DFT results

NbO2 [C2/m, monoclinic] ((001) biaxial strain, ε = +2.25%) was studied in PET-OMAD-S (machine-learned potential), where its strain-induced change in total energy equals 23.52 meV per atom and its mean biaxial stress (tension positive) equals 8.728 GPa.

PbSnHf2O6 [P4/mmm] was studied in optB88-vdW, where its calculated minimum direct band gap equals 2.162 eV.